When one triplet O2 molecule in normal-density SiO<sub>2</sub> continuous random network generated by bond switching (at one cell's bottleneck, in a ring of 9 Si and 9 O atoms, centred 1.98 Å from the nearest atom of the undisturbed glass, closest contact O to O 2.49 Å) is calculated with r²SCAN+rVV10 (remark: this method missed its lab check on average over such films; the glass is a bond-switching model; the search can miss sites where the gas takes an electron or reacts), the permeation activation energy E<sub>P</sub> (maximum along the most favorable pathway through the glass, measured from the free gas) is 0.69 eV, the E<sub>a</sub> for diffusion (highest transition state on the easiest route through the glass vs. the most stable site) is 1.01 eV and the ZPE correction to the permeation barrier is 0.05 eV.